Simulation summary

Ba3IrMn2O9 in R3m, (0001) plane strained biaxially by -4.5%; MACE-MPA-0 (machine-learned potential); average volume per atom: 13.4 Å^3/atom
Bi2ScAlO6 in P4/mmm; MACE-MPA-0 (machine-learned potential); average volume per atom: 12.4 Å^3/atom